Simulation summary

| Formula | Space group | System | expt. | Theory | Remark | Result |
|---|---|---|---|---|---|---|
| trigonal Mo5WN3 | P3m1, trigonal | neutral nitrogen vacancy (site 1 of 3), 36-atom host supercell | - | HSE06 | - | D(E) averaged from about 0.4 eV below to about 0.4 eV above EF 0.458 states/eV per atom |
| akimotoite (magnesium metasilicate) | - | rhenium-on-silicon substitution, 1 out of 8 | undoped MgSiO3 (enstatite, Pbca): band gap = 8.8 eV (300 K, normal-incidence specular reflectance) | HSE06 | - | computed largest energy gap near the Fermi level 3.434 eV; computed energy gap between occupied and unoccupied states 3.434 eV; total spin magnetic moment of the cell 3 Bohr magnetons |
| hexagonal Au2InSb | P-6m2, hexagonal | - | - | r2SCAN | - | ΔHf -0.17 eV per atom |
| monoclinic BiAcK2Se4 | P2/m, monoclinic | neutral bismuth vacancy, 32-atom supercell, referenced to the pure elements | - | r2SCAN+D3(BJ)-ATM | doubtful: it includes the strain energy of another functional's geometry | defect formation energy 5.13 eV |
| tetragonal MoGeO4 | I41md, tetragonal | - | - | PBEsol | - | Debye temperature ΘD from the average sound velocity 643.1 K |
| Ta2PdAl3 | P63/mmc | neutral Al-on-Pd antisite, 36-atom cell, from the pure elements | - | rMS-RPBEl | doubtful: it includes the strain energy of another functional's geometry | defect formation energy 1.72 eV |
| triclinic Rh3Ir7 | P-1, triclinic | platinum-on-rhodium substitution (next to 12 Ir), 1 out of 9 | - | r2SCAN | - | lattice parameter a 3.835 Å; unit-cell parameter b 5.423 Å; lattice parameter c 7.175 Å; mean distance between the dopant and its 12 nearest neighbours 2.730 Å; relative variation of the volume per atom 0.381 % |
| monoclinic La6Te3SeS2 (010) | C2/m, monoclinic | d_slab = 6.4 Å | - | EV93 | - | D(E) averaged from about 0.2 eV below to about 0.2 eV above EF 0.766 states/eV per atom |
| hexagonal In3AuNi2Y3 | P-62m, hexagonal | - | - | r2SCAN | - | ΔHf -0.63 eV per atom |
| monoclinic PtSeTe (001) | P21/m, monoclinic | d_slab = 13.6 Å | - | PBEsol | - | workfunction 4.86 eV |
| hexagonal ordered Ba0.5Ca0.5As | P-6m2, hexagonal | - | - | BEEF-vdW | - | elastic modulus C44 23.68 GPa; Hill-averaged Poisson ratio 0.249; polycrystalline longitudinal sound velocity 3.997 km s⁻¹; S-wave velocity of the polycrystalline material 2.311 km s⁻¹; Debye temperature ΘD from the average sound velocity 239.7 K |
| YSiTe3 | - | neutral Si vacancy in a sheet, 40-atom cell | - | r2SCAN | - | workfunction 5.91 eV |
| monoclinic ordered W0.25Mo0.75S0.5Te1.5 | Cm, monoclinic | neutral tellurium vacancy (site 3 of 6), 24-atom supercell, referenced to the pure elements | - | r2SCAN+rVV10 | - | defect formation energy 3.06 eV |
| orthorhombic Bi3Sb5O4S8 | Imm2, orthorhombic | - | - | PBEsol+D3 | doubtful: the gap is so narrow that the bands may be crossed or inverted | computed energy band gap 0.14 eV |
| monoclinic WP4 (001) | C2/c, monoclinic | d_slab = 10.9 Å | - | r2SCAN | - | surface energy σ 1.04 J/m^2 |
| Sc3Ir2Ga4 | C2/m | - | - | vdW-DF-cx | doubtful: it includes the strain energy of another functional's geometry | ΔHf -0.81 eV per atom |
| tetragonal CuMn4Ti5 | P4/mmm, tetragonal | - | - | PBEsol | - | net magnetic moment μ 0.13 μB/atom |
| rhombohedral GaTi2N | R3m, rhombohedral | - | GaTi2N (MAX 211): bulk modulus = 189 GPa (anvil cell compression) | PET-OMat-S (machine-learned potential) | - | bulk modulus B 149 GPa |
| tetragonal AlAuCa | P4/nmm, tetragonal | indium-on-aluminum substitution, 1 out of 8 | - | LDA | - | D(E) averaged from about 0.4 eV below to about 0.4 eV above EF 0.469 states/eV per atom |
| orthorhombic SnInZr (001) | Cmcm, orthorhombic | d_slab = 8.3 Å | - | r2SCAN | - | workfunction 4.08 eV |
| trigonal Sn5Ge5Si2 | P3m1, trigonal | carbon-on-germanium substitution (site 1 of 5), 1 out of 15 | - | HSE06 | - | computed energy gap between occupied and unoccupied states 0.053 eV |
| orthorhombic Pt5Cr | Amm2, orthorhombic | nickel-on-chromium substitution, 1 out of 6 | - | HSE06 | - | D(E) averaged from about 0.4 eV below to about 0.4 eV above EF 0.738 states/eV per atom; near-EF spin polarization -26.01 %; total spin magnetic moment of the cell 5.431 Bohr magnetons; maximum local spin moment 3.417 Bohr magnetons |
| Ni3Cu2Ga | Cmmm | neutral Ni vacancy (next to 6 Cu, 2 Ga and 4 Ni), 36-atom cell | - | HSE06 | - | D(E) averaged from about 0.4 eV below to about 0.4 eV above EF 0.327 states/eV per atom |
| monoclinic ZnLiNaSe2 (010) | C2/m, monoclinic | d_slab = 8.1 Å | - | PBEsol | - | IP 4.85 eV |
| PdIn | - | (001) film, about 10 Å thick, with Al for the outermost In | - | PBEsol | - | mean nearest-neighbor separation 2.616 Å; vertical height h between the lowest and highest atoms 8.215 Å; separation between a replacement atom and the closest atom in the rest of the thin film 2.496 Å |
| monoclinic Nb2Ba2O7 | C2/m, monoclinic | calcium-on-barium substitution, 1 out of 6 | - | r2SCAN | - | lattice parameter a 7.382 Å; unit-cell parameter b 10.61 Å; lattice parameter c 5.568 Å; mean distance between the dopant and its 6 nearest neighbours 2.370 Å; relative variation of the volume per atom -5.074 % |
| CsCl-type RhMn | - | - | - | PBEsol+DMFT | - | maximum dynamically screened moment of a d shell in the paramagnetic state 3.727 Bohr magnetons; instantaneous d-shell moment (maximum over sites) 3.868 Bohr magnetons |
| Ag2Cu7Al3 | Imm2 | neutral Al vacancy (next to 2 Ag and 10 Cu), 36-atom cell | - | r2SCAN | - | D(E) averaged from about 0.4 eV below to about 0.4 eV above EF 0.286 states/eV per atom |
| HgCdMgS3 | - | (010)-oriented slab, ~8 Å thick ({100} of the parent tetragonal lattice), outermost S replaced by Te | - | PBEsol | - | IP 4.81 eV |
| monoclinic Sn4Ge3Si5 | Pm, monoclinic | neutral germanium vacancy (site 2 of 3), 24-atom host supercell | - | HSE06 | - | computed energy gap between occupied and unoccupied states 0.000 eV |
| hexagonal cadmium monoxide | P63mc, hexagonal | neutral cadmium vacancy (site 1 of 2), 32-atom host supercell | - | HSE06 | doubtful | total spin magnetic moment of the cell 2 Bohr magnetons |
| monoclinic ordered MgSnP1.5As0.5 | C2, monoclinic | germanium-on-phosphorus substitution (site 1 of 2), 1 out of 12 | - | HISS | - | computed energy gap between occupied and unoccupied states 0.819 eV; total spin magnetic moment of the cell 1 Bohr magnetons; maximum local spin moment 0.358 Bohr magnetons |